DFT results

- decomposition of surface-bound AlCl3 to surface-bound AlCl2 and Cl on Al-terminated RuAl(100) bearing an Cl precoverage of 5.6 per nm², lateral cell area: 1.07 nm²: harmonic transition-state theory on optB88-vdW//rev-vdW-DF2 (remark: the same calculation in rev-vdW-DF2 missed its lab check on clean surfaces' barriers; the saddle has no imaginary mode on a rigid slab; the search may have missed a lower arrangement of the layer; may be too fast, as any rise to the separated fragments isn't counted) log10 of the forward rate coefficient in s⁻¹ at 200 °C 7.2, log10 of the forward rate coefficient in s⁻¹ at 300 °C 8.2, log10 of the forward rate coefficient in s⁻¹ at 400 °C 8.9
- ordered Hf0.5Zr0.5O2 in Pc, No. 7, vacancy-Sr pair (V_{O}–Sr_{Hf}), spin-1/2 center of approximate C1 symmetry in the +1 charge state, on the O site bonded to 2 Hf and 1 Zr (mean bond length 2.11 Å), polar o-phase, Hf and Zr ordered on alternate (001) planes: DD-PBE0 on HSE06 geometries (remark: this charge is never the stable one) sum of Hf atomic spin populations -0.01 electrons, sum of O atomic spin populations 1.02 electrons, sum of Sr atomic spin populations 0.01 electrons, sum of Zr atomic spin populations -0.02 electrons
- TiAlN2 in I41/amd, No. 141, Os diffusing by the vacancy mechanism, ordered alloy, substitutional on the N site, paired with a N vacancy: r2SCAN QB(Os, TS) from Bader charge analysis -2.18 e, μ(Os) at the transition state 0.01 μB, relaxation volume at the saddle point 23.6 Å3, shortest Os-N interatomic distance at the saddle point 2.01 angstrom, shortest Os-Ti interatomic distance at the saddle point 2.23 angstrom, shortest Os-Al interatomic distance at the saddle point 2.23 angstrom
- Ni(iPr-amd)2 adsorbed on Al-terminated NiAl(100), iPr-amd: N,N'-diisopropylacetamidinate: rev-vdW-DF2 (remark: this method missed its lab check; an adsorbed state has a lower form, perhaps behind a barrier; some starts fell apart, so it may be short-lived) ΔE_ads (negative for stable adsorption) -1.11 eV, formation energy referenced to solid Ni and gas-phase CH4, NH3 and H2 13.88 eV
- bilayer of ZrSSe (Se-Zr-S from the bottom) on GaSe sliding from AbbA BcA to AbbA CaB stacking, bottom-up stacking notation, uppercase anions, strained into a commensurate 1×1 cell: r2SCAN+rVV10 (remark: not checked against measurements; the shear stress is rough) peak interlayer shear stress (out of AbbA BcA stacking) 346 MPa
- amorphous In-Ga-O with In:Ga = 2:1, O atom (bonded to 3 In at 2.00 to 2.13 Å), quenched structure 7, no defects: r2SCAN with semicore states (remark: such values missed their lab check; a learned potential made the glass) ¹⁷O QCC (C_Q) 4.73 MHz
- Si(100)-(2×1), with one I on each dimer atom, etch step (*Si)2(*SiI)SiI + I(g) → Si-I-Si, with the radical bridging the two atoms whose bond has parted (I• breaking the Si-Si back bond), 1.18 nm² cell: rev-vdW-DF2//r2SCAN+rVV10 (remark: r2SCAN+rVV10 missed its lab check on barriers; a higher saddle may lie on the way; a lower path may exist; includes the strain of a crowded layer; its electronic state is in doubt; semilocal DFT tends to lower or remove radicals' barriers; the saddle may be that of another motion) Ea from the adsorbed state 1.34 eV, reverse barrier from an intermediate 0.09 eV, overall barrier (largest rise from any state to a later one) 1.34 eV
- zinc-blende GaAs in F-43m, C on As's site next to S on As's site, in its lowest form at each charge: r2SCAN lowest principal elastic dipole moment at charge 0 (positive sign: defect expands the lattice) -14.1 eV, middle principal value of the elastic dipole tensor Pij at q = 0 (positive = expands the crystal) -14.1 eV, maximum eigenvalue of the elastic dipole tensor Pij for q = 0 (positive = expansive) -12.3 eV
- bare TiN(100), reaction AlCl3 → AlCl2* + Cl* (dissociative adsorption), 1.16 nm² cell: r2SCAN+rVV10 (remark: not checked against measurements) reaction energy from separated reactants to product -2.21 eV
- O vacancy near the interface of SiO2 deposited on the polar faces of GaN, 3.0 Å into the amorphous SiO2 from interface 1, the Ga face, (0001), of GaN against SiO2, total charge 0, reaction: Si-Si + H2O → Si-OH + H-Si: r2SCAN (remark: one path at one site in one model; may include a change elsewhere in the stack; not checked against measurements) forward barrier height 1.00 eV, barrier height for the reverse reaction 1.81 eV, energy difference between final and initial states, E_f − Ei -0.81 eV
- (001) silicon with HfO2 over an interlayer of SiO2, interstitial O (charge -2; 3.1 Å into the amorphous SiO2 from the SiO2/HfO2 interface nearest the channel's upper face; nearest its centre are O at 0.0 Å, Si at 1.6 Å and Si at 1.6 Å) in a stack: PBEsol on HSE06 geometries (remark: atoms' shifts narrowly missed their lab check; one small model of the interface; includes a wider rearrangement of the stack; atoms move off their sites) mean initial-state O 1s core-electron binding energy shift (ΔCEBE) induced by the defect on 2 atoms lying 2.7 Å from its centre, the higher in value of 2 classes at that radius -0.07 eV, initial-state Si 2p binding energy shift due to the defect, for a single atom 3.7 Å from the defect centre -0.28 eV, initial-state Si 2p binding energy shift due to the defect, for a single atom 3.8 Å from the defect centre 0.04 eV, initial-state O 1s core-electron binding energy shift (ΔCEBE) induced by the defect on one atom lying 4.1 Å from its centre, the lower in value of 2 classes at that radius -0.30 eV, defect-induced initial-state O 1s binding-energy shift for one atom 4.1 Å from the defect center (higher-valued of 2 site types at that distance) -0.11 eV, initial-state O 1s core-electron binding energy shift (ΔCEBE) induced by the defect on one atom lying 4.2 Å from its centre, the lower in value of 2 classes at that radius -0.35 eV
- monoclinic (P21/c) ZrO2 with V on 12.5% of the cation sites and N on 6.25% of the anion sites, stress-free, one quasi-random Zr28V4O60N4 cell: PBEsol (remark: not checked against measurements; the polar phase is strongly distorted; a more distorted form of the stress-free polar phase is lower) energy relative to the polar orthorhombic Pca2_1 phase -37.5 meV per formula unit